* MFM capacitor at V = 0 (film: Pca21 Hf₀.₅Zr₀.₅O₂ (111), both electrodes: Ru (0001)), 6 cation planes thick, ordered alloy, hcp Ru strained to fit the film, abrupt single-domain model, polarization counted from cubic fluorite, polarized from bottom to top, with one added H atom in the bottom electrode, one per 45 Å², neutral cell: r2SCAN+rVV10 (remark: not checked against measurements) formation energy of the added H (relative to H2 at 0 K, uncorrected) 0.22 eV, electron donation from the defect to the bottom electrode (BE) atoms by Bader partitioning -0.18, electrons transferred from defect to top-electrode atoms (Bader) 0.01, Bader charge of the added H -0.18 e, depth of the added H past the electrode's first metal plane 0.64 Å